Calculations on Ba$_2$UO$_2$(PO$_4$)$_2$ in P$\bar{1}$, #2 (temp. 300 K) with r2SCAN meta-GGA yield a frequency below which heat is carried (50%) of 33 cm-1 and a frequency below which heat is carried (90%) of 110 cm-1.
Calculations on Na$_2$C$_2$O$_4$N$_8$·3H$_2$O in C2, #5 with r2SCAN meta-GGA yield an elastic constant (C46) of -3.0 GPa.
Calculations on Ba3OSe2 in C2/c (at 300 K) with r2SCAN+rVV10 yield a lattice thermal conductivity of 0.62 W/(m K), an isotopically pure lattice thermal conductivity of 0.62 W/(m K), a lattice thermal conductivity in 100 nm grains of 0.54 W/(m K), a lattice thermal diffusivity of 0.51 mm²/s, an isochoric heat capacity of 1.22 MJ/(m³ K) and a heat capacity weighted anharmonic linewidth percent of frequency of 5.7.
Calculations on Mg$_3$NiO$_4$ in Cmmm, #65 (temp. 300 K) with r2SCAN+U yield a cubic forces at classical thermal displacements percent of harmonic of 14, a four phonon percent of heat carrying phonons scattering of 7 and a tunnelling percent of conductivity of 2.
With r2SCAN+U, we obtain for FeVAsO$_6$ in P4$_2$nm, #102 (temp. 600 K) a median free path (heat carriers) of 17 nm, a median speed (heat carriers) of 4.4 km/s and a median lifetime (heat carriers) of 2.9 ps.
With HSE06 hybrid DFT, we obtain for serrabrancaite (MnPO$_4$·H$_2$O) an electronic permittivity of 3.15, a refractive index of 1.77, a birefringence of 0.181, a reflectance below the gap of 0.078 and an electronic polarisability of 8.88 Å³ per formula unit.
With r2SCAN and r2SCAN+rVV10, we obtain for Sr$_2$ZrTe$_4$ in Pbam, #55 (remark: has imaginary modes) an electronic permittivity of 8.71, a refractive index of 2.95, a birefringence of 0.489, a reflectance below the gap of 0.244, an electronic polarisability of 41.9 Å³ per formula unit and a highest polar longitudinal frequency of 211 cm-1.
With r2SCAN + SOC, we obtain for Sr$_2$CaAl$_2$As$_4$ in C2/m, #12 (remark: The undoped crystal's own electrons and holes change the coefficient by 10 μV/K or more up to 10¹⁸ per cm³ at 600 K and up to 10¹⁹ at 900 K, and the second set's often at heavier doping and lower temperature too. Those values, of which some even have their sign reversed, hang on the gap, and on giving electrons and holes the same relaxation time. r2SCAN usually makes a gap too narrow. HSE06 gives these bands a gap of 0.78 eV) a undoped conductivity over relaxation time (third, 300 K) of 1.7e-05 ×10¹⁸ per Ω m s, a undoped conductivity over relaxation time (third, 600 K) of 0.0095 ×10¹⁸ per Ω m s and a undoped conductivity over relaxation time (third, 900 K) of 0.095 ×10¹⁸ per Ω m s.
With r2SCAN+rVV10, we obtain for (H$_3$O)(HF)$_3$F in P$\bar{1}$, #2 (remark: without LO-TO splitting) a highest zone-center phonon frequency of 3293 cm⁻¹.
With r2SCAN meta-GGA, we obtain for Ga$_4$As$_3$P in P$\bar{4}$3m, #215 a vibrational free energy (50 K) of 36 meV/atom, a vibrational free energy (100 K) of 33 meV/atom, a vibrational free energy (200 K) of 17 meV/atom, a vibrational free energy (298 K) of -10 meV/atom, a vibrational free energy (600 K) of -134 meV/atom and a vibrational free energy (1000 K) of -357 meV/atom.
With r2SCAN+U, we obtain for BaFe(SeO$_4$)$_2$ in P$\bar{1}$, #2 (temp. 600 K) a cubic forces at classical thermal displacements percent of harmonic of 23, a four phonon percent of heat carrying phonons scattering of 17 and a tunnelling percent of conductivity of 36.
Calculations on electron carriers in Cu$_2$HgGeTe$_3$S in Cm, #8 with r2SCAN + SOC (remark: The undoped crystal's own electrons and holes change the coefficient by 10 μV/K or more up to 10¹⁹ per cm³ at 300 K, up to 10¹⁹ at 600 K and up to 10²⁰ at 900 K, and the second set's often at heavier doping and lower temperature too. Those values, of which some even have their sign reversed, hang on the overlap, and on giving electrons and holes the same relaxation time. r2SCAN can close a real gap. HSE06 gives these bands a gap of 0.27 eV) yield a Seebeck coefficient at 900 K (doping 1e+18 per cm³) of -23 μV/K, a Seebeck coefficient at 900 K (doping 1e+19 per cm³) of -32 μV/K and a Seebeck coefficient at 900 K (doping 1e+20 per cm³) of -92 μV/K.